DFT results

bcc-Mo Σ11[1-10](332) STGB with Ta impurities, substituting for Mo, 4.3 solute atoms per nm² by DFT (r2SCAN) → shortest Ta-Mo distance 2.66 Å, Bader charge of the Ta solute 0.66 e, expansion normal to the boundary, relative to the clean one 0.01 Å